ZrTi4N5 (Immm), at 1.5 GPa
functional: AM05
mean atomic volume: 9.8 Å³/atom